formula	case	method	Bader effective charge of molybdenum in the ground state [e]	q_Bader(Mo) with the core hole (hole charge included) [e]	max–min spread in initial-state Mo 3d5/2 chemical shifts among like atoms [eV]
bare Mo(110) surface	surface Mo atom (bonded to 10 Mo, and to C of the adsorbate; level with the adsorbate-free surface's top heavy atom; one of 2 alike) beside intact adsorbed aniline, θ = 0.89 nm⁻²	r²SCAN on r²SCAN+rVV10 geometries	0.10	-0.35	0.12